First-principles data

an antiparallel bilayer of WS2 on MoS2 in AbA AcA stacking, sites lettered from the bottom, anions in capitals, strained to a common lattice by HSE06-D3(BJ) on r²SCAN+rVV10 geometries (remark: not checked against measurements; sensitive to the layer spacing, which this method didn't relax) -> energy relative to AbA BaB stacking 114.91 meV per unit cell